Computed values

1. antimony (Sb) (C2/m): BEEF-vdW (remark: doubtful) Poisson's ratio from the Hill-averaged bulk and shear moduli 0.254 [expt.: Sb (R-3m): Poisson's ratio 0.251]
2. AlAuNi₂ (P4/mmm): MACE-MPA-0 (machine-learned potential) stiffness matrix element C44 92.24 GPa, Poisson's ratio from the Hill-averaged bulk and shear moduli 0.369, longitudinal wave velocity of the polycrystalline aggregate 4.428 km/s, polycrystalline shear wave velocity 2.017 km/s, elastic Debye temperature θ_D 286.9 K
3. Ni₃PdFe₃Mn (Imm2): optPBE-vdW density of electronic states g(E) within roughly 0.2 eV on either side of the Fermi level 0.933 states/eV per atom, electron spin polarization in an energy window around E_F -14.17 %, maximum local spin moment 2.914 Bohr magnetons
4. GaAlZnPtSc₄ (R3m): PBEsol enthalpy of formation -0.7 eV/atom
5. Ni₅Ir₃ (Cmmm): MACE-MPA-0 (machine-learned potential) mean atomic volume 12 Å³/atom
6. CuPt₅P (P4/mmm), cell parameters taken from Pt₅AgP: PBEsol density of electronic states g(E) within roughly 0.2 eV on either side of the Fermi level 0.817 states/eV per atom, Hill shear modulus 63.10 GPa, Hill Young's modulus E_H 171.1 GPa, stiffness matrix element C11 267.8 GPa, stiffness matrix element C12 188.5 GPa, stiffness matrix element C13 150.5 GPa
7. Al₅Pt₂Ti (I4/mmm), +2.4% [100] uniaxial strain, lateral dimensions fixed: PBEsol theoretical bandgap 0.0 eV
8. FeCaOTe (P2₁/m), (001) plane strained biaxially by +2%: SCAN maximum local spin moment 3.409 Bohr magnetons